With a mean-field microkinetic model on r2SCAN+rVV10//rev-vdW-DF2 (worse than guessing on published processes), we obtain for thermal ALD of Ir on Ir(111) from IrCl(CO)3, then CH3CH(CH3)OH (doses: 10 Pa for 2 s then 100 Pa for 10 s, with 5 s purges) (remark: this model missed its lab check; the model has no sink for the precursor's carbon, so any that stays limits growth; no growth of Ir; that may be false, as this functional puts deposition too far uphill) a net number of Ir atoms deposited per unit area per cycle at 200 °C of 0.014 atoms/nm².